Q: What does r²SCAN give for SrAu₂Si in Cmcm?
A: The C44 is 20.0 GPa, the C55 is 31.1 GPa and the C66 is 33.1 GPa.

Task: estimate the r²SCAN result for Ca₃LaIn₂ in Pmc2₁.
Answer: C44 10.4 GPa, C55 26.5 GPa and C66 22.4 GPa

Q: What does r²SCAN+U give for Sr₃Fe₂RuO₉ in P-3m1?
A: The C11 is 289 GPa, the C12 is 117 GPa, the C13 is 102 GPa, the C33 is 301 GPa, the C44 is 78.3 GPa and the C14 is 17.5 GPa.

Task: estimate the r²SCAN result for AgCuZrSe3 in P21/m.
Answer: C44 11.6 GPa, C55 27.0 GPa, C66 6.7 GPa, C15 -2.5 GPa, C25 -6.3 GPa and C35 5.1 GPa

Q: What does r²SCAN give for YCd3 in Fm-3m?
A: The C11 is 83.5 GPa, the C12 is 56.7 GPa and the C44 is 40.7 GPa.

Task: estimate the r²SCAN result for PdAu₂ in C2/m.
Answer: C44 26.4 GPa, C55 30.7 GPa, C66 52.5 GPa, C15 24.0 GPa, C25 -13.1 GPa and C35 -19.7 GPa

Task: estimate the r²SCAN result for YPtSn in Pnma.
Answer: C11 173 GPa, C12 66.5 GPa, C13 69.2 GPa, C22 191 GPa, C23 130 GPa and C33 189 GPa

Task: estimate the r²SCAN result for SrPtIn₂ in Cmcm.
Answer: C44 27.4 GPa, C55 54.7 GPa and C66 28.2 GPa

Q: What does r²SCAN give for AgAl₃ in Pmmn?
A: The C11 is 161 GPa, the C12 is 66.7 GPa, the C13 is 63.7 GPa, the C22 is 163 GPa, the C23 is 64.8 GPa and the C33 is 179 GPa.

Q: What does r²SCAN give for SrCoSi₂ in R-3m?
A: The C11 is 206 GPa, the C12 is 72.4 GPa, the C13 is 36.2 GPa, the C33 is 135 GPa, the C44 is 48.9 GPa and the C14 is 24.9 GPa.

Task: estimate the r²SCAN+rVV10 result for Ba₈Ag₃Au in R-3m.
Answer: C11 21.3 GPa, C12 9.5 GPa, C13 8.3 GPa, C33 15.5 GPa, C44 6.0 GPa and C14 0.8 GPa

Q: What does r²SCAN give for Ca3AgGa in Cmcm?
A: The C11 is 64.0 GPa, the C12 is 21.9 GPa, the C13 is 12.5 GPa, the C22 is 44.4 GPa, the C23 is 21.2 GPa and the C33 is 65.7 GPa.

Task: estimate the r²SCAN result for Ni2Rh2Zn3 in C2/m.
Answer: C46 12.4 GPa

Q: What does r²SCAN+U give for Na₂Fe₃Cl₈ in R-3?
A: The C11 is 51.3 GPa, the C12 is 20.1 GPa, the C13 is 15.7 GPa, the C33 is 48.4 GPa, the C44 is 7.3 GPa and the C14 is -2.6 GPa.

Q: What does r²SCAN give for PdSnGe in F-43m?
A: The C11 is 121 GPa, the C12 is 89.3 GPa and the C44 is 17.2 GPa.

Q: What does r²SCAN+rVV10 give for (C12H10O4N2)Cl2 in C2?
A: The C11 is 27.8 GPa, the C12 is 18.6 GPa, the C13 is 22.2 GPa, the C22 is 25.5 GPa, the C23 is 16.3 GPa and the C33 is 44.3 GPa.

Q: What does r²SCAN give for Ba₂CuSi₃ in Fmmm?
A: The C44 is 35.9 GPa, the C55 is 52.4 GPa and the C66 is 35.7 GPa.

Task: estimate the r²SCAN result for MnRu₅Al₆ in Cmmm.
Answer: C44 133 GPa, C55 136 GPa and C66 101 GPa

Q: What does r²SCAN give for Sr₂BiRhO₆ in C2/m?
A: The C11 is 219 GPa, the C12 is 84.6 GPa, the C13 is 125 GPa, the C22 is 215 GPa, the C23 is 94.8 GPa and the C33 is 221 GPa.

Q: What does r²SCAN give for BaZnAlF₇ in P2₁/c?
A: The C46 is 10.4 GPa.

Q: What does r²SCAN give for VMnRuGa in F-43m?
A: The C11 is 215 GPa, the C12 is 141 GPa and the C44 is 124 GPa.

Task: estimate the r²SCAN result for Rh₄PdPt₅ in P4/mmm.
Answer: C11 408 GPa, C12 150 GPa, C13 190 GPa, C33 326 GPa, C44 125 GPa and C66 82.6 GPa

Task: estimate the r²SCAN result for Ti3Fe8Sn in R3m.
Answer: C11 265 GPa, C12 83.7 GPa, C13 71.2 GPa, C33 266 GPa, C44 77.7 GPa and C14 -16.4 GPa

Task: estimate the r²SCAN result for Ti8Se3 in C2/m.
Answer: C46 1.5 GPa